{"formula": "vacuum-separated HfO2 (001) slab containing 6 cation planes and constructed from the non-centrosymmetric orthorhombic structure (space group Pca2_1)", "case": "polar axis c, with 1 × (O²⁻ added on the positive face and O²⁻ taken off on the negative face) per 26 Å² cell, faces named by its polarization as cut", "xc": "r²SCAN+rVV10", "remark": "not checked against measurements; the film left that phase as it relaxed, and what it became depends on the search", "⟨M–O⟩ bond length of 2-coordinated O at the negative polar (P⁻) termination [Å]": 2.03, "Bader charge averaged over O atoms bound to 2 cations on the face with negative polarization charge [e]": -1.28, "⟨M–O⟩ bond length of 3-coordinated O at the negative polar (P⁻) termination [Å]": 2.04, "Bader charge averaged over O atoms bound to 3 cations on the face with negative polarization charge [e]": -1.27, "⟨M–O⟩ bond length of 4-coordinated O at the negative polar (P⁻) termination [Å]": 2.23, "Bader charge averaged over O atoms bound to 4 cations on the face with negative polarization charge [e]": -1.36}